Simulation summary

## phosphorus replacing one molybdenum atom 0.1 Å below the tetragonal MoSi$_{2}$(110) surface terminated by molybdenum and silicon, structural relaxation displaces phosphorus from the site
r²SCAN+rVV10 on rescaled rev-vdW-DF2 geometries results
remark: the same calculation in rev-vdW-DF2 missed its lab check on pure metals; metastable, as the impurity lies lower away from the site
ΔE$_{sub}$ (P from PH$_{3}$(g) − 3/2 H$_{2}$(g), Mo to Mo(s)): 1.14 eV
ΔE$_{seg}$ (this site minus the equivalent site at 4.6 Å depth): -3.89 eV

## Ti in place of one Rh atom 0.8 Å below the Si-terminated MnP-type RhSi(011) surface, axes b < a < c
rev-vdW-DF2 results
remark: this method missed its lab check on pure metals
E$_{sub}$ (Ti replacing Rh, solid Ti and Rh as references): 1.06 eV
ΔE$_{seg}$ (this site minus the equivalent site at 3.3 Å depth): 0.26 eV

## B substituting for one Co atom at a depth of 3.8 Å in Co/Si-terminated CoSi$_{2}$(110)
RPBE on rescaled rev-vdW-DF2 geometries results
remark: the same calculation in rev-vdW-DF2 missed its lab check on pure metals
B-for-Co substitutional energy with μ(B) = E(BH$_{3}$, gas) − (3/2)E(H$_{2}$, gas) and μ(Co) = E(FM bulk Co) per atom: 0.82 eV

## Ta substituting for one Mo atom 0.7 Å beneath the stepped Mo(321) surface
BEEF-vdW on rescaled rev-vdW-DF2 geometries results
remark: the same calculation in rev-vdW-DF2 missed its lab check on pure metals
E$_{sub}$ (Ta replacing Mo, solid Ta and Mo as references): -0.43 eV
ΔE$_{seg}$ (this site minus the equivalent site at 4.0 Å depth): 0.07 eV

## Al in place of one Si atom 4.9 Å below the Ni/Si-terminated NiSi(111) surface, axes b < a < c
rev-vdW-DF2 results
remark: this method missed its lab check on pure metals
E$_{sub}$ (Al replacing Si, solid Al and Si as references): -0.10 eV

## W_Ti defect 1.0 Å beneath the Si-terminated (111) surface of C54-TiSi$_{2}$, c > b > a cell setting
rev-vdW-DF2 results
remark: this method missed its lab check on pure metals; the clean surface is partly reconstructed
E$_{sub}$ (W replacing Ti, solid W and Ti as references): 0.83 eV
ΔE$_{seg}$ (this site minus the equivalent site at 4.7 Å depth): 0.01 eV

## Al-terminated Al$_{3}$Ta(110) with one Ta atom 4.0 Å below the surface replaced by Cu
BEEF-vdW on rescaled rev-vdW-DF2 geometries results
remark: the same calculation in rev-vdW-DF2 missed its lab check on pure metals
E$_{sub}$ (Cu replacing Ta, solid Cu and Ta as references): 1.52 eV

## Br_Ru in Ru(10$\bar{1}$1) (site depth 2.3 Å)
RPBE on rescaled rev-vdW-DF2 geometries results
remark: the same calculation in rev-vdW-DF2 missed its lab check on pure metals; metastable, as the impurity lies over 1 eV lower away from the site
reaction energy for substituting Br for Ru, consuming HBr(g) and yielding ½ H$_{2}$(g) and Ru(s): 4.94 eV
ΔE$_{seg}$ (this site minus the equivalent site at 4.4 Å depth): 0.20 eV

## Mo_Nb in Nb(110) (site depth 4.6 Å)
r²SCAN+rVV10 on rescaled rev-vdW-DF2 geometries results
remark: the same calculation in rev-vdW-DF2 missed its lab check on pure metals
E$_{sub}$ (Mo replacing Nb, solid Mo and Nb as references): -0.28 eV

## Si-terminated NbSi$_{2}$(10$\bar{1}$2) with one Nb atom 0.7 Å below the surface replaced by Ru
rev-vdW-DF2 results
remark: this method missed its lab check on pure metals
E$_{sub}$ (Ru replacing Nb, solid Ru and Nb as references): -0.15 eV
ΔE$_{seg}$ (this site minus the equivalent site at 4.1 Å depth): -0.91 eV

## one C atom filling a single Ni vacancy 2.1 Å beneath the Al/Ni-terminated (110) facet of NiAl, structural relaxation displaces carbon from the site
BEEF-vdW on rescaled rev-vdW-DF2 geometries results
remark: the same calculation in rev-vdW-DF2 missed its lab check on pure metals; metastable, as the impurity lies over 1 eV lower away from the site
E$_{sub}$ (C vs. CH$_{4}$(g) − 2 H$_{2}$(g), Ni vs. FM solid Ni): 4.62 eV
ΔE$_{seg}$ (this site minus the equivalent site at 4.2 Å depth): -0.13 eV

## Ta_Ru in a-Ru$_{50}$Ta$_{50}$, site-averaged
r2SCAN results
remark: not checked against measurements; a learned potential made the glass; only 2 sites gave a value
substitution energy with bulk Ta and bulk Ru as reference states: 0.47 eV